{"compound": "Sn7ZnO8", "space_group": "Amm2, No. 38", "method": "RS-DDH", "computed maximum gap around the Fermi energy [eV]": 1.335, "computed highest occupied to lowest unoccupied eigenvalue gap [eV]": 1.335}
{"compound": "La5ScZn4", "system": "(110) film, about 8 Å thick", "method": "vdW-DF-C09", "vacuum work function [eV]": 2.4}
{"compound": "Ti4C2AsSe", "space_group": "P-6m2, No. 187", "system": "Ti_i[0] center, 32 atoms/cell", "method": "PBEsol", "DOS within ~0.4 eV of EF [states/eV per atom]": 0.388}
{"compound": "Pb4Cd2Te3Se3", "space_group": "C2", "method": "HSE06", "harmonic mean of the directional hole effective masses [m₀]": 0.314}
{"compound": "Co2Pt2Ni3", "space_group": "C2/m, No. 12", "method": "r2SCAN", "remark": "without LO-TO splitting", "highest-frequency Γ mode without LO–TO splitting [cm⁻¹]": 254}
{"compound": "half-Heusler TiRhSb", "space_group": "F-43m", "system": "(110) surface, 6.4 Å film", "method": "PBEsol", "E_surf [J m-2]": 1.8}
{"compound": "(101) ordered SrMg0.8Zn0.2 surface", "space_group": "P4/mmm, No. 123", "system": "film 4.0 angstroms in thickness", "method": "r2SCAN", "DOS within ~0.2 eV of EF [states/eV per atom]": 1.231}
{"compound": "NiTe2V2O10", "space_group": "P-1, No. 2", "system": "Va_O[0] center (next to 1 Ni and 2 Te), 30 atoms/cell", "method": "r2SCAN", "total spin magnetic moment of the cell [μ_B]": 4, "maximum atom-resolved spin moment [μ_B]": 1.644}